Mg₂TaPt₃ in #123 / PET-MAD-S 1.6 (machine-learned potential) / compression modulus: 131 GPa